r2SCAN + SOC run on Y2SeS2 (Immm), holes finished: peak thermoelectric power factor per relaxation time at 300 K = 12 ×10¹⁰ W/(m K² s), peak thermoelectric power factor per relaxation time at 600 K = 30 ×10¹⁰ W/(m K² s), peak thermoelectric power factor per relaxation time at 900 K = 43 ×10¹⁰ W/(m K² s)